Calculated properties

| compound | space group | case | theory | remark | result |
|---|---|---|---|---|---|
| polar orthorhombic HfO₂ | Pca2₁ | La_Hf, total magnetic moment 1 μB for q = 0 and 0 μB for q = -1 | r2SCAN | the same atoms are lower as another defect; such energies were too low in their lab check | vertical emission energy if radiative (electron capture at charge 0) 3.65 eV; vertical photoionization energy (hole release from charge 0) 1.29 eV |
| wurtzite ZnO co-doped with Na (25% of cation sites) and In (25% of cation sites) | - | zero stress, one Zn₂₄Na₁₂In₁₂O₄₈ special quasirandom structure (SQS) | r2SCAN+rVV10 | - | mean Born effective charge of Zn (perpendicular to c) 2.07 e; mean Born effective charge of Zn (along c) 2.08 e; mean Born effective charge of Na (perpendicular to c) 1.00 e; mean Born effective charge of Na (along c) 1.03 e; mean Born effective charge of In (perpendicular to c) 2.87 e; mean Born effective charge of In (along c) 3.25 e |
| monoclinic ZrO2 | P21/c | Ru on Zr's site, charge +2, spin 1, about C1 symmetry, nucleus: O with 1 Ru at 2.03 Å and 3 Zr at 2.23 to 2.40 Å, 2.03 Å from the atom with the most spin | HSE06 | the ground state is unsure | net p spin on the atom (in its PAW sphere) 0.058 electrons |
| BSG (Si₃₀B₈O₇₂, B:Si = 4:15) | - | reaction Si-O + NH3 → Si-NH2 + H-O of one molecule with one Si-O bond, for one reaction site picked to give a low-energy transition state, where O joining 1 B and 1 Si at 126° is displaced from Si bonded to 4 O, breaking a 1.62 Å bond | r2SCAN+rVV10 | the glass is a bond-switching model | zero-point correction to the energy of the molecule beside the bond before it reacts (relative to the free gas and the empty glass) 0.08 eV |
| HfZrO₄ | Pc | Hᵢ–Y_Zr complex, total magnetic moment 0 μB for q = 0 and 1 μB for q = -1 | DD-r2SCAN | one charge is never the lowest (negative U); the host itself traps this carrier about as well | transition level above valence band (0/-1) 5.83 eV; transition level below conduction band (0/-1) 0.50 eV |
| subsurface S interstitial in Mo(100) | - | 1.3 S atoms/nm², lowest-energy site 2.15–4.3 Å below the surface | rev-vdW-DF2 | - | vibrational frequency of S in the fixed host (lowest of three modes) 361 cm⁻¹; vibrational frequency of S in the fixed host (middle of three modes) 362 cm⁻¹; vibrational frequency of S in the fixed host (highest of three modes) 564 cm⁻¹ |
| (0001)-oriented wurtzite Zn₀.₆₇Mg₀.₃₃O between short-circuited titanium-terminated TiC(111) electrodes | - | 8 cation planes thick, ordered alloy with zigzag chains of the rarer cation, rock-salt TiC strained to fit the film, single domain, at the interface that the polarization points toward | r2SCAN+rVV10 | not checked against measurements; the electrode is strained by up to 6.1%; an interface reacted | areal density of contacts from the film's Mg to the electrode's Ti 11.0 per nm²; shortest length of contacts from the film's Mg to the electrode's Ti 3.45 Å; mean length of contacts from the film's Mg to the electrode's Ti 3.49 Å |
| α-cristobalite SiO2(101) with 4.9 single silanols per nm² | - | reaction O-H* + SiMe4 → O-SiMe3* + CH4 (first ligand exchange), 1.63 nm² cell | r2SCAN+rVV10 | not checked against measurements | adsorption energy before reaction (negative if bound) -0.43 eV; reaction energy (from the separated reactants to the separated products) -1.58 eV; reaction energy (from the separated reactants to the adsorbed products, before desorption) -1.78 eV; desorption energy of the gaseous product 0.20 eV |
| model of the nitrided SiO₂–4H-SiC(112̄0) interface | - | C atom (bonded to 4 Si at 1.86 to 1.89 Å; 2.2 Å from the defect's centre; 6.8 Å into the 4H-SiC from the interface) at interstitial H (charge -1; 6.8 Å into the 4H-SiC from the interface) in a stack | HSE06 ΔSCF | atoms' shifts narrowly missed their lab check; one small model of the interface | core-level C 1s binding-energy shift (relative to the same atom without the defect) -0.66 eV |
| CH₃OH* → CH₂OH* + H* on Ru(0001) with 3.1 Me-amd per nm² | - | 1.59 nm² cell, Me-amd: N,N'-dimethylacetamidinate | RPBE//rev-vdW-DF2 | not checked against measurements | reaction energy (each species adsorbed separately) 0.93 eV |
| near-interface Ga dangling bond backed by three N, SiO₂ on the polar faces of GaN | - | 0.7 Å into the GaN from interface 1, the Ga face, (0001), of GaN against SiO2, total charge 0, reaction: among the atoms of Ga-H + NH3, a step that breaks Ga-H and N-H and forms Ga-N and H-H | RPBE | one path at one site in one model; a more direct path may be much lower; not checked against measurements | energy of the transition state relative to the neutral passivated site alone and NH3 in the gas 0.85 eV |
| Si | Fd-3m | interstitial Mn at the perfect 60° dislocation, Burgers vector 1/2⟨110⟩, line along ⟨110⟩, glide plane (111), core structure: glide set, with a 5/7 ring and its core atoms paired along the line, one defect per 15.4 Å of line | r2SCAN | - | distance from Mn to its nearest atom (at the core, charge +1) 2.40 Å; Löwdin charge of Mn (at the core, charge +1) 0.92 e; Hirshfeld moment of Mn (at the core, charge +1) 3.80 μB; distance of its best site from the core's centre (charge +1) 1.7 Å; excess Voronoi volume of its best site in the clean core (charge +1) 3.6 % |
| Cl at an interstitial site in a-Ga₂O₃ | - | charge -1, as a chloride ion, with Cl bonded to Ga at 2.33 Å | r2SCAN | a learned potential made the glass | highest harmonic wavenumber of the defect's atoms, with the host held 267 cm-1; Bader charge of that Cl -0.69 e |
| loss of one I atom from adsorbed SiI₃ to the surface, forming SiI₂* and I*, on Si-terminated Mo₅Si₃(110) | - | - | r2SCAN+rVV10//rev-vdW-DF2 | not checked against measurements | reaction energy (each species adsorbed separately) -1.15 eV |
| the aqueous cleavage of the Ta-O bond of TaO(OH)2-OTaO(OH)2 (a cluster model of Ta2O5) by two HF | - | 3 further explicit waters, etchant at 1 mol/L, its parts already together, a path on which the metal first binds the new group | ωB97M-V/C-PCM//B3LYP-D4 | this method missed its lab check; no saddle was found, so a constrained structure stands in for it; includes the metal's uptake of water; the metal may hold too few waters; forms with a further bridge, which can be much lower, were left out | Gibbs energy of the fourth transition state relative to the separated reactants (Ta-O breaks, 25 °C) -136.5 kJ/mol |
| bare Co(0001) surface | - | ordered monolayer of the carboxylic acid C7H5F9O2 (R-COOH → RCOO* + ½ H2, R = 1H,1H,2H,2H-perfluorohexyl) | optB88-vdW on rev-vdW-DF2 geometries | this kind of calculation missed its lab check | packing density with the lowest energy per molecule (out of 2.72, 3.17 and 3.81) 3.17 molecules/nm² |
| Ta₄N₅ | I4/m | Rhᵢ migration | RPBE on r2SCAN geometries | not checked against measurements | migration barrier (along [001]) 4.09 eV; upper bound on the migration barrier (in all three dimensions) 4.18 eV; solution energy at the highest saddle (against bulk Rh) 7.20 eV |
| amorphous In-Ga-Zn-O (In:Ga:Zn = 1:3:6) | - | O atom (bonded to 2 Ga and 1 Zn; 3.03 Å from the defect) at an O vacancy (charge 0; the missing O was bonded to 2 Ga and 2 Zn; nearest metals Ga at 1.5 Å, Zn at 1.6 Å, Zn at 2.3 Å, Ga at 2.7 Å and Ga at 3.5 Å) | HSE06 on r2SCAN geometries | such values missed their lab check; a learned potential made the glass | quadrupole coupling C_Q of ¹⁷O 3.79 MHz |
| RhSi | Pnma | Li on Rh's site | PBEsol on r2SCAN geometries | not checked against measurements | solution energy (against bulk Li and bulk Rh) 1.65 eV |
| 2H-MoS₂ | P6₃/mmc | Hᵢ–Se_S complex, 2H polytype, at the measured lattice, charge 0, C1 symmetry, local vibrational mode: the 3rd highest of 3, a bend or wag of H across its bond to S | r2SCAN | - | share of the mode's kinetic energy (on the defect's H) 0.95; angle of the motion from the c axis (for the defect's H) 86 degrees |
| gaseous CHBrI | - | name: bromoiodomethyl radical | G0W0@ωB97X-D3(BJ)//ωB97X-D3(BJ) | not checked against measurements | binding energy of occupied level 1 (counted from the highest, with levels of like energy grouped) 8.3 eV; binding energy of occupied level 2 (counted from the highest, with levels of like energy grouped) 10.2 eV; binding energy of occupied level 3 (counted from the highest, with levels of like energy grouped) 10.8 eV; binding energy of occupied level 4 (counted from the highest, with levels of like energy grouped) 11.0 eV; binding energy of occupied level 5 (counted from the highest, with levels of like energy grouped) 11.9 eV; binding energy of occupied level 6 (counted from the highest, with levels of like energy grouped) 13.0 eV |
| thermal ALD of Rh on Rh(111) from RhH(PF3)4, then CH3OH | - | doses: 10 Pa for 2 s then 100 Pa for 10 s, with 5 s purges | a mean-field microkinetic model on rev-vdW-DF2 (worse than guessing on published processes) | this model missed its lab check; no growth of Rh, with solid C favoured; that may be false, as this functional puts deposition too far uphill | net Rh growth per cycle (100 °C) 0.035 atoms/nm² |
| amorphous In-Ga-Zn-O (In:Ga:Zn = 2:3:1) | - | O atom (bonded to 1 In and 2 Ga; to 1 In and 3 Ga without the defect; 2.36 Å from the defect) at an O vacancy (charge +2; the missing O was bonded to 1 In, 1 Ga and 1 Zn; nearest metals Zn at 2.3 Å, In at 2.4 Å, Ga at 2.6 Å, In at 3.0 Å and In at 3.2 Å) | LAK on r2SCAN geometries | such values missed their lab check; a learned potential made the glass; includes a lasting rearrangement of the glass | quadrupole coupling C_Q of ¹⁷O 5.49 MHz |
| Al₃Sc | Pm3̄m | Hᵢ | PBEsol | not checked against measurements | formation energy relative to that of H's most stable site (extreme Al-rich limit, where a native defect costs no energy) 0.15 eV |
| [Ru(SO₄)₂(OH)(H₂O)₃]²⁻(aq) | - | octahedral, doublet, ligand bound by 2 sulfuryl O; ligand, in any protonation state: sulfate | ωB97M-V/SMD//B3LYP-D4 with 12 explicit outer waters | - | total intrinsic atomic orbital charge on the outer waters -0.38 e |
| amorphous indium-gallium oxide (1:1 In:Ga) | - | O atom (neighbours Ga at 1.94 Å (which has 3 O), In at 2.13 Å (5 O), In at 2.17 Å (6 O); 2.64 Å from the defect) at an O vacancy holding one H (charge -1; as H on metal; the missing O was bonded to 2 In and 2 Ga; nearest metals Ga at 1.9 Å, In at 2.1 Å, In at 2.2 Å, Ga at 2.3 Å and Ga at 3.6 Å) | LAK on r2SCAN geometries | such values missed their lab check; a learned potential made the glass; metals trap two of the electrons, and in HSE06 such forms are almost never as stable as charge +1 | quadrupole coupling C_Q of ¹⁷O 4.89 MHz; field-gradient asymmetry η 0.21 |
| gas-phase dissociative ionization e⁻ + La(NH2)(NMe2)2 → La(NMe2)2 + NH2⁺ + 2 e⁻ | - | - | r2SCAN-D4//ωB97X-D3(BJ) | not checked against measurements | thermochemical threshold energy at 0 K 14.85 eV |
| gas-phase ligand-exchange reaction IrCl(CO)₃ + Si₂H₆ → IrH(CO)₃ + SiH₃SiH₂Cl | - | - | ωB97M-V//ωB97X-D3(BJ) | not checked against measurements | transition-state enthalpy at 298 K (relative to the separated reactants, singlet path, step 1 of 2) 22.2 kJ/mol |
| defect-pyrochlore RbNbO3 | - | stress-free, space group Cc | r2SCAN+rVV10 | not checked against measurements; the defect-pyrochlore cell's phonons weren't tested | mean bond length of Rb 2.777 Å; effective coordination number of Rb 6; mean bond length of Nb 1.982 Å; effective coordination number of Nb 5.7 |
| association complex formed by Hf(CH₃)I₃ and Al(CH₃)₃ in the gas phase before they exchange ligands to yield Hf(CH₃)₂I₂ and Al(CH₃)₂I | - | calculated as a singlet | ωB97X-D3(BJ) | - | Al-I distance (bond that the reaction forms) 4.51 Å; Al-I Mayer bond order (bond that the reaction forms) 0.00 |
| GaP | F4̄3m | Cu_Ga at the Ga core of the 30° Shockley partial dislocation, Burgers vector 1/6⟨112⟩, line along ⟨110⟩, glide plane (111), core structure: glide set, with its core atoms paired along the line, one defect per 15.4 Å of line | r2SCAN | this method missed its lab check in Si | binding energy to the dislocation (positive if they attract, Fermi level at mid-gap, charge 0 at the core and -2 in the bulk) 0.63 eV; binding energy to the dislocation (positive if they attract, charge 0) 1.66 eV; binding energy to the dislocation (positive if they attract, charge -1) 0.23 eV; binding energy to the dislocation (positive if they attract, charge -2) -0.12 eV |
| bare Ta(110) | - | ordered monolayer of the carboxylic acid C13H10O2 (R-COOH → RCOO* + ½ H2, R = biphenyl-4-yl), 3.72 molecules per nm², 2 per cell | rev-vdW-DF2 | not checked against measurements; a carboxylate has bent over, and binds through its carbon too | reaction energy per molecule (from the uncoated surface and the gas, negative if favourable) -4.01 eV; reaction energy per area (from the uncoated surface and the gas, negative if favourable) -14.9 eV/nm² |